Simulation summary

| compound | space group | case | expt. | theory | remark | result |
|---|---|---|---|---|---|---|
| Ti2Se | P63/mmc | on the lattice of Ti2Te | - | r2SCAN+SOC | - | density of states within about 0.2 eV of the Fermi energy 0.854 states/eV per atom |
| AgCd2AlSe4 | #121 | - | - | DFT-r2SCAN | doubtful | harmonic average of the effective mass of holes over crystal directions 0.456 mₑ |
| HgMg2ZnSeTe3 | #38 | - | - | DFT-r2SCAN | - | electron effective mass 0.17 mₑ |
| In5PAs4 | #119 | - | - | DFT (LDA) | - | bulk modulus B0 61 GPa |
| ZrNi6P4 | #187 | - | - | DFT-HSE06 | - | computed VBM–CBM gap 0.00 eV |
| Ba4RhAsBrCl | #10 | under uniaxial strain of +2% in the [010] direction | - | r2SCAN+D3(BJ) | - | average volume per atom 35.5 Å^3/atom |
| ZrRh2Cu | #123 | - | - | r2SCAN+SOC | - | average volume per atom 14.8 Å^3/atom |
| cubic WO3 | - | +6.75% [001]/[110] shear strain | - | CHGNet 0.3.0 (machine-learned potential) | - | E(ε) − E(0) 9.716 meV atom⁻¹; shear component of the stress tensor 3.123 GPa |
| HgSiF6 | #148 | - | - | AFQMC | - | cohesive energy 4.024 eV/atom |
| Ti2Co3NiAl6 | I4mm | at 1.5 GPa | - | OFR2 | - | density of states within about 0.4 eV of the Fermi energy 0.605 states/eV per atom |
| Nb4VMo | #164 | - | - | MACE-MPA-0 (machine-learned potential) | - | average volume per atom 17.1 Å^3/atom |
| Sr2Bi2O7 | #74 | under uniaxial strain of -2.4% in the [001] direction | - | optB88-vdW | - | E(ε) − E(0) 4.323 meV atom⁻¹; uniaxial stress σ (positive in tension) -3.664 GPa |
| AlNbO4 | #216 | - | AlNbO4 (C2/m): static permittivity = 12 (ceramic, microwave frequency) | AM05 | - | static εr 3.8 |
| Sb2STeSe | #10 | - | - | PET-MAD-S 1.6+D3(BJ) (machine-learned potential) | - | average volume per atom 28.1 Å^3/atom |
| Ca2LaInO | #123 | - | - | AM05 | - | density of states within about 0.4 eV of the Fermi energy 0.333 states/eV per atom |
| Zr2PdZn3In2 | P-4m2 | on the lattice of Zr2PdCu3In2 | - | DFT-PBEsol | - | room-temperature resistivity 80.7 uOhm cm |